According to r²SCAN, Nb6PtAu in Pm-3 has a computed band gap including spin-orbit coupling of 0.00 eV.
At the r²SCAN level, CoRu2Ta3 in No. 65 shows a computed band gap including spin-orbit coupling of 0.00 eV.